r²SCAN run on Ba2Mg4Sn3Sb in P-4m2 finished: states at the Fermi level = 0.18 per eV per atom
r²SCAN run on Sr2InGaO5 in Cmc21 finished: distance to the next valence band = 0.12 eV
r²SCAN run on monoclinic La6Ir3Cu in P2_1/m finished: volume = 29.7 Å³ per atom
r²SCAN run on orthorhombic CoIr2 in Immm finished: states at the Fermi level = 1.11 per eV per atom